First-principles data

At the r2SCAN meta-GGA level, ordered HfSe1.25Te0.75 (space group Cm, No. 8) (ordered Cm structure with 54% unlike-atom pairs) (remark: doubtful: it includes the strain energy of another functional's geometry) shows a total energy minus that of the Cm configuration in which 33% of pairs are unlike of -3.312 meV atom⁻¹.
At the PBE+D3(BJ) level, ordered SnS1.25Se0.75 (space group Cm, No. 8) (ordered Cm structure with 46% unlike-atom pairs) shows a total energy minus that of the Cm configuration in which 33% of pairs are unlike of -4.025 meV atom⁻¹.